First-principles data

YB4 in P4/mbm, no. 127, (100) surface, 3.5 Å thick film; r²SCAN; density of states within about 0.2 eV of the Fermi energy: 0.296 states/eV per atom
orthorhombic CuS in Cmcm, no. 63, (001) surface, 21.9 Å thick film; GGA-PBEsol; density of states within about 0.2 eV of the Fermi energy: 0.250 states/eV per atom
Hf2TiMoC4 in C2/m, no. 12, (010) surface, 7.9 Å thick film; GGA-PBEsol; density of states within about 0.2 eV of the Fermi energy: 0.331 states/eV per atom
BaMg2Pb2 in P4/nmm, (100) surface, 4.9 Å film; GGA-PBE; density of states within about 0.2 eV of the Fermi energy: 0.456 states/eV per atom
Ag3Sn, (100)-oriented slab, around 7 Å in thickness; GGA-PBE (remark: doubtful); density of states within about 0.2 eV of the Fermi energy: 0.325 states/eV per atom
Mg2ZnSi2 in P2/c, no. 13; PBE+D4; density of states within about 0.2 eV of the Fermi energy: 0.252 states/eV per atom
BeGeAs2 in R3m, no. 160, (11-20) surface, 5.7 Å thick film; PBE+rVV10L; density of states within about 0.2 eV of the Fermi energy: 0.274 states/eV per atom
ordered Ta0.25Nb0.75 in Fm-3m, no. 225; GGA-PBEsol; density of states within about 0.2 eV of the Fermi energy: 1.458 states/eV per atom; Fermi-surface average of vF: 5.364 10⁵ m/s
PdNiGeSi in P2_1/m, no. 11, (010) surface, 3.4 Å thick film; GGA-PBE; density of states within about 0.2 eV of the Fermi energy: 0.451 states/eV per atom
TiAs in P6_3/mmc, no. 194, (11-20) surface, 9.1 Å thick film; GGA-PBE; density of states within about 0.2 eV of the Fermi energy: 0.799 states/eV per atom
AlCu in C2/m, no. 12, (100) surface, 3.8 Å thick film; r²SCAN; density of states within about 0.2 eV of the Fermi energy: 0.496 states/eV per atom
Pt2Bi3Sb in R-3, no. 148, (0001) surface, 7.9 Å thick film; GGA-PBE; density of states within about 0.2 eV of the Fermi energy: 0.477 states/eV per atom